{"formula": "GdSb17As6S36", "sg": "No. 6", "xc": "r²SCAN+rVV10", "mass density [g/cm³]": 4.44, "formation energy with respect to competing phases [meV/atom]": 26, "energy of cohesion [eV/atom]": 3.36}
{"formula": "BiCdSbO6", "sg": "No. 149", "xc": "r²SCAN", "mean atomic volume [Å3/atom]": 13.5}
{"formula": "Sc7PbB12Bi", "sg": "No. 156", "xc": "r²SCAN+rVV10", "heat of formation [eV/atom]": -0.67}
{"formula": "ThRu2P2", "sg": "P3221", "xc": "HSE", "calculated Eg [eV]": 0.54}
{"formula": "Al2CrTe4", "sg": "P-3m1", "xc": "r²SCAN+U+rVV10", "heat of formation [eV/atom]": -0.43}
{"formula": "BeAl2Si34C36", "sg": "No. 8", "case": "spin polarisation off", "xc": "r²SCAN", "calculated Eg [eV]": 2.38}
{"formula": "Cu14MgO16", "sg": "No. 2", "case": "(101) facet", "xc": "r²SCAN+U+rVV10", "E_surf [J/m2]": 1.03}
{"formula": "SrBON", "sg": "No. 14", "xc": "r²SCAN", "heat of formation [eV/atom]": -2.18}
{"formula": "NaAlP2S6", "sg": "C2", "xc": "r²SCAN+rVV10", "heat of formation [eV/atom]": -0.76}
{"formula": "Sc3Si2", "sg": "P63mc", "xc": "r²SCAN", "mean atomic volume [Å3/atom]": 19.5}
{"formula": "CsLiO", "sg": "No. 62", "xc": "HSE", "heat of formation [eV/atom]": -1.35}
{"formula": "K2Na2BaSrO4", "sg": "No. 164", "case": "element: O", "xc": "r²SCAN, initial state alone", "mean O 1s core-electron binding energy (CEBE) neglecting final-state effects [eV]": 526.25, "site-to-site spread (max − min) of O 1s binding energies in the initial-state approximation [eV]": 1.48}